Computed values

Crystal	Symmetry	Functional	Principal refractive index at 589 nm (axis inclined 32° to c)	n(589 nm) at 13° from the b axis	Refractive index at 589 nm for light polarized at 44° to a
CuBi2F12	P-1	r²SCAN+rVV10 shifted to the HSE06 gap	1.70	1.71	1.94